formula	space group	observed	functional	result
Sc4GeTe3	Cmmm	-	r²SCAN	calculated density 5.38 g/cm3; E$_{hull}$ (compound itself excluded from the hull) 16 meV per atom; cohesive energy 4.61 eV/atom; total DOS at the Fermi energy 0.49 per eV per atom
Bi2MoO6	Pca21	density = 8.26 g/cm³ (γ, observed density)	r²SCAN	calculated density 8.07 g/cm3; E$_{hull}$ (compound itself excluded from the hull) -18 meV per atom; cohesive energy 4.77 eV/atom
Pb$_2$MnTeO$_6$	C2/m	Pb2MnTeO6 (cubic, Fm-3m): density = 8.643 g/cm³ (single crystal, X-ray density)	r²SCAN+U	calculated density 8.63 g/cm3; E$_{hull}$ (compound itself excluded from the hull) 9 meV per atom
zinc pyroarsenate	C2/m	-	r²SCAN+rVV10	calculated density 5.04 g/cm3; E$_{hull}$ (compound itself excluded from the hull) 16 meV per atom; cohesive energy 4.19 eV/atom
CePd5Al2	I4/mmm	-	r²SCAN	calculated density 9.30 g/cm3; E$_{hull}$ (compound itself excluded from the hull) -12 meV per atom; cohesive energy 4.85 eV/atom; total DOS at the Fermi energy 0.54 per eV per atom
Cs2Pd(IO3)6	R-3	-	r²SCAN	calculated density 5.12 g/cm3; E$_{hull}$ (compound itself excluded from the hull) -13 meV per atom; cohesive energy 2.95 eV/atom
Ta2NiS5	Cmcm	-	r²SCAN+rVV10	calculated density 6.12 g/cm3; E$_{hull}$ (compound itself excluded from the hull) 1 meV per atom; cohesive energy 5.69 eV/atom; total DOS at the Fermi energy 0.10 per eV per atom
ErNi2Al3	P6/mmm	-	r²SCAN	calculated density 6.57 g/cm3; E$_{hull}$ (compound itself excluded from the hull) -9 meV per atom; total DOS at the Fermi energy 0.35 per eV per atom